Calculated properties

| Compound | Symmetry | System | Method | Remark | Result |
|---|---|---|---|---|---|
| Li6O2ClBr | No. 123 | nickel replacing lithium (site 2 of 3), site fraction 1/18 | PBEsol+U | - | net μ_spin per cell 1 μB; highest spin moment of any atom 0.904 μB |
| In3Ga3PAs5 | No. 156 | carbon replacing arsenic (site 2 of 5), 20% C-doped | PBE+D3(BJ) | doubtful | net μ_spin per cell 0.015 μB; highest spin moment of any atom 0.006 μB |
| Mg2ZnO3 | No. 164 | gold replacing zinc, site fraction 1/4 | PBEsol+D3(BJ) | - | net μ_spin per cell 0.994 μB; highest spin moment of any atom 0.484 μB |
| Mg4ZrN4 | P-43m | Cu substituting for Mg (site 2 of 2), 1 in 16 | BLYP | - | net μ_spin per cell 1 μB; highest spin moment of any atom 0.173 μB |
| MgZn4S5 | R3m | P substituting for S (site 2 of 5), 6.67% P | GGA-PBEsol | - | net μ_spin per cell 1 μB; highest spin moment of any atom 0.272 μB |
| ordered Ga0.5Al0.5N | No. 156 | iron replacing gallium (site 1 of 2), site fraction 1/8 | r²SCAN | - | net μ_spin per cell 5 μB; highest spin moment of any atom 3.603 μB |
| FeAl2F9 | No. 164 | tin replacing aluminum, 16.7% Sn-doped | rev-vdW-DF2+U | - | net μ_spin per cell 14 μB; highest spin moment of any atom 4.280 μB |
| ordered RuGe0.25Si0.75 | No. 146 | cobalt replacing ruthenium (next to 1 Ge, 6 Ru and 6 Si), site fraction 1/16 | GGA-PBEsol | - | net μ_spin per cell 0.994 μB; highest spin moment of any atom 0.595 μB |
| TiNbCo4 | F-43m | neutral H interstitial, 24-atom cell | r²SCAN | doubtful | net μ_spin per cell 21.69 μB |
| In3Ga4As7 | No. 8 | neutral vacancy on the arsenic sublattice (site 1 of 7), 42-atom host supercell | GGA-PBE | doubtful: the moment doesn't fit the electron count, so bands are partly filled on this k-mesh | net μ_spin per cell 0.556 μB; highest spin moment of any atom 0.056 μB |
| ordered Hf0.5Zr0.5O2 | No. 4 | copper replacing zirconium, site fraction 1/4 | GGA-PBE | - | net μ_spin per cell 1 μB; highest spin moment of any atom 0.365 μB |
| In5AlN6 | P3m1 | neutral In vacancy (site 2 of 5), 36-atom cell | GGA-PBEsol | - | net μ_spin per cell 3 μB |
| Ge3Si3N8 | P-6 | neutral N vacancy (next to 2 Ge and 1 Si), 28-atom cell | GGA-PBEsol | doubtful | net μ_spin per cell 0.167 μB; highest spin moment of any atom 0.037 μB |
| MgMnTe2 | No. 156 | neutral vacancy on the magnesium sublattice (site 1 of 3), 36-atom host supercell | GGA-PBEsol | - | net μ_spin per cell 43 μB; highest spin moment of any atom 4.242 μB |
| In2Ge2O7 | Fd-3m | Bi substituting for Ge, 1 in 8 | GGA-PBE | doubtful: the moment doesn't fit the electron count, so bands are partly filled on this k-mesh | net μ_spin per cell 0.889 μB; highest spin moment of any atom 0.147 μB |
| wurtzite GaN | P63mc | neutral Ga vacancy, 36-atom cell | GGA-PBE | - | net μ_spin per cell 3 μB; highest spin moment of any atom 0.233 μB |
| GeSiN2O | Cm | Cl substituting for O (next to 2 Ge), 1 in 6 | GGA-PBE | doubtful | net μ_spin per cell 0.185 μB; highest spin moment of any atom 0.022 μB |
| ordered Ge0.9375Si0.0625 | No. 156 | neutral vacancy on the germanium sublattice (site 10 of 15), 48-atom host supercell | GGA-PBE | doubtful | net μ_spin per cell 0.418 μB; highest spin moment of any atom 0.024 μB |
| Bi3SbSe3Te3 | - | iodine replacing selenium (next to 3 Bi) in a sheet, site fraction 1/6 | r²SCAN+D4 | doubtful | net μ_spin per cell 0.333 μB; highest spin moment of any atom 0.028 μB |
| Na4AgCl5 | Immm | Se substituting for Cl (site 2 of 3), 1 in 15 | GGA-PBE | - | net μ_spin per cell 1 μB; highest spin moment of any atom 0.186 μB |
| beta-silicon nitride | - | neutral vacancy on the silicon sublattice, 28-atom host supercell | optB88-vdW | doubtful: the moment doesn't fit the electron count, so bands are partly filled on this k-mesh | net μ_spin per cell 3.494 μB; highest spin moment of any atom 0.655 μB |
| TlAlPAs | No. 156 | neutral vacancy on the thallium sublattice, 36-atom host supercell | HSE06 | - | net μ_spin per cell 1 μB; highest spin moment of any atom 0.057 μB |
| Sr2MgH6 | P-3m1 | neutral Li interstitial, 27-atom cell | PW91 | doubtful | net μ_spin per cell 0.368 μB; highest spin moment of any atom 0.017 μB |
| InGaP2 | P3m1 | neutral In vacancy (site 1 of 2), 32-atom cell | HSE06+D3(BJ) | doubtful | net μ_spin per cell 0.000 μB; highest spin moment of any atom 0.000 μB |
| laurionite-type HPbOBr | - | neutral lead antisite on the bromine site, 32-atom host supercell | GGA-PBEsol | doubtful: the moment doesn't fit the electron count, so bands are partly filled on this k-mesh | net μ_spin per cell 2.625 μB; highest spin moment of any atom 0.606 μB |
| ordered Ge0.5Si0.5S2 | No. 82 | arsenic replacing sulfur, site fraction 1/20 | LAK | - | net μ_spin per cell 1 μB; highest spin moment of any atom 0.390 μB |
| ceria (CeO2) | Fm-3m | Nd substituting for Ce, 1 in 8 | GGA-PBE | - | net μ_spin per cell 2 μB; highest spin moment of any atom 2.249 μB |
| zinc-blende Si0.5Ge0.5 | No. 216 | arsenic replacing germanium, site fraction 1/16 | r²SCAN | doubtful | net μ_spin per cell 0.283 μB; highest spin moment of any atom 0.007 μB |
| AgCd2CCl | Pm | neutral Cl interstitial, 30-atom cell | GGA-PBE | doubtful: the moment doesn't fit the electron count, so bands are partly filled on this k-mesh | net μ_spin per cell 0.771 μB; highest spin moment of any atom 0.079 μB |
| RuIr2NiAl4 | No. 166 | iron replacing aluminum (next to 4 Ir, 1 Ni and 3 Ru), 3.57% Fe-doped | GGA-PBEsol | - | net μ_spin per cell 3.305 μB; highest spin moment of any atom 2.904 μB |
| magnesium germanium nitride (MgGeN2) | No. 160 | neutral nitrogen interstitial, 28-atom host supercell | PBEsol+D3 | - | net μ_spin per cell 1 μB; highest spin moment of any atom 0.143 μB |
| WMoSTe3 | No. 156 | neutral sulfur interstitial, 24-atom host supercell | rev-vdW-DF2 | doubtful | net μ_spin per cell 0.097 μB |